DFT results

Calculations on the reaction O-H* + APTES → O-Si(OEt)2(C3H8N)* + EtOH (APTES = (3-aminopropyl)triethoxysilane) on a-SiO$_2$ with an OH site density of 4.1 sites/nm² (1.45 nm² supercell) with ωB97M-V//r2SCAN+rVV10 (remark: not checked against measurements; one patch of a glass that a learned potential made; the slab has a lower form) yield a reaction energy from the separated reactants to the adsorbed products of -1.32 eV, a ΔE$_{rxn}$ (separated reactants → separated products) of -1.05 eV, a ΔE, separated reactants → separated products, annealed surface of -1.17 eV and a by-product desorption energy of 0.27 eV.
With ωB97M-V//ωB97X-D3(BJ), we obtain for gaseous TaCl3(NEtMe) (name: trichloro(ethylmethylamido)tantalum) (remark: not checked against measurements) a vertical ionization potential of 6.97 eV, an AIE of 6.44 eV and an EA_v of 0.65 eV.
Calculations on the gas-phase reaction SiCl3CH3 → SiCl2CH2 + HCl with optB88-vdW//PBE0-D3(BJ) yield a reaction enthalpy at 298 K of 325.0 kJ mol⁻¹.
Calculations on He interstitial migration in fluorite-type cobalt disilicide (path: the lowest for long-range travel) with r2SCAN (remark: not checked against measurements) yield a lowest eigenvalue of the saddle-point elastic dipole tensor relative to the orientation-averaged ground state (positive for lattice expansion) of 7.5 eV, a ΔP$_2$ (ΔP$_1$ ≤ ΔP$_2$ ≤ ΔP$_3$), principal values of the saddle-point elastic dipole minus the orientation-averaged ground-state dipole, positive = expansive of 8.9 eV and a largest eigenvalue of ΔP$_{ij}$ = P$_{ij}$(saddle) − ⟨P$_{ij}$(ground state)⟩ averaged over orientations (positive for lattice expansion) of 10.4 eV.
With r2SCAN, we obtain for an In atom (bonded to 5 O; 3.42 Å from the defect) at interstitial H (charge +1; as a hydroxyl; nearest metals Ga at 2.5 Å, In at 2.6 Å, In at 2.6 Å, Zn at 2.8 Å and In at 2.9 Å) in amorphous In-Ga-Zn oxide (In:Ga:Zn = 2:1:1) (remark: not checked against measurements; a learned potential made the glass; without the cell's charged background, about 0.2 eV higher per unit of positive charge; with the core hole its sign may differ) an In 1s binding energy shift without final-state effects, relative to the In average in the defect-free film of 0.26 eV and an initial-state contribution to the In 1s binding energy shift, referenced to the same atom with no defect present of 0.23 eV.
With r2SCAN, we obtain for an O atom (bonded to 4 In; 2.94 Å from the defect) at an O vacancy holding one H (charge +1; as H on metal; the missing O was bonded to 1 In and 2 Zn; nearest metals Zn at 1.8 Å, In at 2.2 Å, Zn at 2.9 Å, Ga at 3.1 Å and Ga at 3.2 Å) in amorphous InGaZnO$_4$ with a low mass density of 5.24 g cm⁻³ (remark: not checked against measurements; a learned potential made the glass; without the cell's charged background, about 0.2 eV higher per unit of positive charge; with the core hole its sign may differ) an O 1s binding energy shift without final-state effects, relative to the O average in the defect-free film of 0.28 eV and an initial-state contribution to the O 1s binding energy shift, referenced to the same atom with no defect present of -0.05 eV.
With scalar-relativistic r2SCAN, we obtain for a two-atom system of uncharged Be and O in free space (lowest-energy electronic state found) a highest occupied orbital eigenvalue ε$_H$ at 0.25 Å of -3.43 eV, a highest occupied orbital eigenvalue ε$_H$ at 0.3 Å of -3.70 eV, a highest occupied orbital eigenvalue ε$_H$ at 0.35 Å of -3.93 eV, a highest occupied orbital eigenvalue ε$_H$ at 0.4 Å of -4.10 eV, a highest occupied orbital eigenvalue ε$_H$ at 0.45 Å of -4.21 eV and a highest occupied orbital eigenvalue ε$_H$ at 0.5 Å of -4.23 eV.
Calculations on a free-standing 1.07 nm thick (001) film of TiSi2 (Fddd) (with a the shortest axis and c the longest, 5 atomic layers, with 5.1 N atoms/nm² adsorbed in an ordered layer on the top face) with RPBE on rescaled r2SCAN geometries (remark: not checked against measurements) yield a [E(slab + n N) − E(slab) − (n/2) E(N$_2$)]/n without ZPE of -1.04 eV.
Calculations on the H3PO4-aided reaction of Si(NH2)3-NHSi(OH)3 (SiN cluster model) with liquid water to break the Si-N bond (3 additional explicit water molecules, 1 M etchant, associative mechanism) with ωB97M-V/SMD//B3LYP-D4 (remark: this method missed its lab check) yield a third-intermediate (adduct) electronic energy relative to the reactants at infinite separation of -149.9 kJ mol⁻¹, an electronic energy of the fourth transition state relative to the separated reactants (Si-O forms) of -134.1 kJ/mol, a ΔE(INT4, adduct) vs. separated reactants of -176.4 kJ mol⁻¹, an electronic energy of the fifth transition state relative to the separated reactants (2 H transfers) of -157.7 kJ/mol, a ΔE$_{el}$(INT5, adduct) vs. separated reactants of -198.2 kJ mol⁻¹ and an electronic energy of the sixth transition state relative to the separated reactants (Si-O breaks) of -122.2 kJ/mol.
With optB88-vdW//rev-vdW-DF2, we obtain for the reaction W(C6H6)2* + O* → W(cyclo[CCHCHCHCHCH])(C6H6)* + OH* on W(110) (remark: the same calculation in rev-vdW-DF2 missed its lab check) an E$_a$ relative to separately adsorbed reactants of 1.35 eV.
With r2SCAN+rVV10, we obtain for the band of the O-H stretch of hydrogen-bonded OH bonded to two Hf (one mode per cell) at the reacting site before the step OH* + CF3COOH → O2CCF3* + H2O on hydroxylated monoclinic HfO2(-111), with 2.3 terminal OH and 2.3 bridging OH per nm² (1.3 nm² cell) (remark: such values missed their lab check in r2SCAN+rVV10) a band position (harmonic approximation) of 3112 cm^-1 and a harmonic frequency with H replaced by D of 2270 cm^-1.
With HSE06, we obtain for Cl at the O position in zinc orthostannate (P4$_1$22, tetragonal) (using the chemical potentials of the pure elements, for the 8d site bonded to 3 Zn and 1 Sn with bonds averaging 2.04 Å) (remark: not checked against measurements) a defect formation energy at mid-gap of 1.02 eV, a most stable charge state with the Fermi level at midgap of 1 e and an E$_f$(q = +1, E$_F$ = E$_{VBM}$) of -0.64 eV.
Calculations on an O atom (bonded to 3 In at 2.05 to 2.15 Å) in non-crystalline In–Ga–Zn oxide with [In]:[Ga]:[Zn] = 10:1:1 (quenched sample no. 2, free of defects) with HSE06 on r2SCAN geometries (remark: such values missed their lab check; a learned potential made the glass) yield a nuclear quadrupole coupling constant C_Q of ¹⁷O of 5.16 MHz.
With r2SCAN+rVV10//rev-vdW-DF2, we obtain for the reaction Mo(NH2)F4* → MoF4* + NH2* on Mo/N-terminated β-Mo2N(001) (remark: the same calculation in rev-vdW-DF2 missed its lab check; may include the slab's own magnetism; the program warned about an electronic state) an activation barrier relative to the adsorbed reactant of 1.06 eV.
With a collision-limit estimate on CCSD(T)//PBE0-D3(BJ), we obtain for the gas-phase reaction ReCp(CO)2(PF3) → ReCp(CO)2 + PF3 (remark: not checked against measurements) a log10(k∞,max/s⁻¹) at 200 °C of -12.4, a log10(k∞,max/s⁻¹) at 300 °C of -7.0 and a log10(k∞,max/s⁻¹) at 400 °C of -3.2.
With transition-state theory on r2SCAN+rVV10, we obtain for tetraisopropoxohafnium adsorbed on a full inhibitor layer of (dimethylamino)trimethylsilane (bound by SiMe3(NMe2) → SiC5H14N* + ½ H2; 1.9 per nm²), less one molecule per cell, on bare Ru(0001) (1.57 nm² cell) (remark: not checked against measurements; with estimated vibrations) an Arrhenius activation energy of molecular desorption at 250 °C of 2.40 eV, a log10 of the frequency factor for molecular desorption in s⁻¹ at 250 °C of 21.6, a log10 k$_{des}$ (k$_{des}$ in s⁻¹) for desorption of the intact molecule at 150 °C of -7.0, a log10 k$_{des}$ (k$_{des}$ in s⁻¹) for desorption of the intact molecule at 250 °C of -1.5 and a log10 k$_{des}$ (k$_{des}$ in s⁻¹) for desorption of the intact molecule at 350 °C of 2.2.
Calculations on the etch reaction HfF4(s) + 2 PEt3(g) → HfF4(PEt3)2(g) of bulk HfF4 (C2/c) with r2SCAN+rVV10 yield a ΔE$_{overall}$ per atom removed of 0.77 eV.
Calculations on the reaction MoCl5 → MoCl4* + Cl* at a full inhibitor layer of C6H6 (bound by C6H6 → C6H5* + ½ H2; 2.6 per nm²) on clean molybdenum (110) surface (1.54 nm² supercell, gas pressure 10 Pa) with transition-state theory on rev-vdW-DF2//r2SCAN+rVV10 (remark: not checked against measurements; an upper limit; the inhibitors move aside, over an unknown barrier; with estimated vibrations) yield a log10 of the reaction probability at 400 °C of 0.0.
Calculations on the initial uptake of bis(ethylcyclopentadienyl)ruthenium with no inhibitor on bare Co(0001) versus methylated amorphous SiO2 (a model of SiOCH), with 2.8 Si-CH3 and 1.4 OH per nm² (precursor at 10 Pa) with transition-state theory on r2SCAN+rVV10 (no better than guessing on published processes) (remark: this method missed its lab check on sticking probabilities; first steps on ideal surfaces, not a film's selectivity; one patch of a glass that a learned potential made; the slab may have a lower form; this approach missed its lab check on selectivity; uptake on Co(0001) may be too high; uptake on SiOCH may be too high) yield a base-10 logarithm of the uptake rate on Co(0001) relative to SiOCH at 250 °C of 18.6 and a base-10 logarithm of the uptake rate on Co(0001) relative to SiOCH at 350 °C of 15.3.
Calculations on a Zn atom (bonded to 4 O at 1.94 to 2.12 Å) in amorphous In-Ga-Zn oxide (In:Ga:Zn = 2:2:1) (defect-free, quenched sample 2) with HSE06 on r2SCAN geometries (remark: such values missed their lab check; a learned potential made the glass) yield a QCC C_Q for Zn-67 of -18.3 MHz.
With ωB97M-V//PBE0-D3(BJ), we obtain for gaseous As(NMe2) (remark: spin-contaminated; a ground state's spin is unsure) a triplet energy relative to the singlet state of 1.2 kJ mol⁻¹.
Calculations on the aqueous conversion of [RuF6(H2O)] (pentagonal bipyramidal, triplet) to [RuF6] (octahedral, triplet) (balanced by liquid water) with PBE0-D3(BJ)/SMD//B3LYP-D4 with no outer waters (remark: not checked against measurements) yield a ΔG⦵ at 25 °C of 5.2 kJ mol⁻¹.
Calculations on interstitial N at the coincidence interface of tetragonal MoSi2(110) with N-terminated wurtzite AlN(000-1) (1 solute per 0.71 nm², 4:9 surface unit cell match, twist angle 0.1°, AlN strain -2.8% and -3.1%) with PBEsol (remark: not checked against measurements; an idealized interface, with no sites tried inside the AlN) yield an E$_{seg}$ at the most stable site, relative to a bulk MoSi$_2$ interstitial site (negative = bound) of -3.52 eV.
With r2SCAN, we obtain for F at the O position in sinoite (disilicon dinitride oxide) (q = -1) (remark: such values missed their lab check; the frozen core may make Si's shifts 10 to 20% too large) a ΔE$_B$(Si 2p) w.r.t. perfect bulk (initial-state approx., 1 atom, 1.3 Å from defect center) of -0.68 eV, a ΔE$_B$(Si 2p) w.r.t. perfect bulk (initial-state approx., 1 atom, 1.8 Å from defect center) of -0.94 eV, a ΔE$_B$(Si 2p) w.r.t. perfect bulk (initial-state approx., 1 atom, 3.2 Å from defect center) of -0.65 eV, a ΔE$_B$(Si 2p) w.r.t. perfect bulk (initial-state approx., 1 atom, 3.5 Å from defect center) of -0.59 eV, a ΔE$_B$(Si 2p) w.r.t. perfect bulk (initial-state approx., 1 atom, 3.8 Å from defect center) of -0.74 eV and a Si 2p binding energy shift from the defect-free crystal in the initial-state approximation, for one atom 3.9 Å from the defect centre (lower value of 2 site types at this distance) of -0.81 eV.